First-principles data

At the r2SCAN+rVV10 level, t-ZrO2:Fe (P42/nmc) with 18.8% Fe on the cation sublattice and 4.69% charge-compensating V_O on the O sublattice (σ = 0, single SQS configuration, Zr26Fe6O61) (remark: the tetragonal cell is distorted, and is tetragonal only on average; an electronic state is unsure) shows a volume per cation site of 32.97 Å³ and a net cell spin moment with initial moments aligned parallel of 30 Bohr magnetons.